* Mn2CrAl (P4/mmm): DFT (r2SCAN) interband ε2 (0.5 eV) 17, interband ε2 (0.75 eV) 16, interband ε2 (1 eV) 28, interband ε2 (1.25 eV) 25, interband ε2 (1.5 eV) 22, interband ε2 (2 eV) 16